DFT results

With rev-vdW-DF2, we obtain for MoSeS in P-3m1 an enthalpy of formation of -0.81 eV per atom.
With derived from HSE06, and from the study of a defect (r²SCAN, against HSE06's band edges), we obtain for a hydrogen interstitial defect in Nb2BaO6 in Pbam an E_form(H⁺) at the H donor level of 1.64 eV.